Computed values

formula  space group  system  theory  remark  result
MgScTiS4 (magnesium scandium titanium sulfide)  Pm  -  DFT-r2SCAN  the magnetic order is undecided  net magnetic moment μ 0.14 μB/atom
PbTiO3 (lead titanium oxide)  P2/c  -  G0W0 with spin-orbit coupling  -  computed E_gap 4.55 eV
ordered W0.5Mo0.5Mn  Fm-3m  -  DFT-r2SCAN  -  formation energy from the elements 0.26 eV/atom
VNiB  Pnma  (210) surface, no spin  DFT-r2SCAN  -  surface energy 3.03 J m-2
Cu2RhIrRe2S8(1-21)  P-1  -  DFT-r2SCAN  -  surface energy 0.59 J m-2
Co6Ni4Pd3Cu11 intermetallic  I4/mmm  -  DFT-r2SCAN  the magnetic order is undecided  largest local moment 2.03 μ_B; saturation magnetisation μ_0M_s 0.57 T; spin polarization ratio at the Fermi energy (absolute value) 42 %; energy of the lowest non-ferromagnetic order relative to the ferromagnetic state 0.0 meV per magnetic atom
BaCoZnAs2  I-4m2  -  DFT-PBEsol  the magnetic order is undecided  net magnetic moment μ 0.00 μB/atom
Sr2ZrSe4  Cmmm  -  DFT-r2SCAN  -  crystallographic density D_x 4.29 g/cm3; E_coh 4.77 eV/atom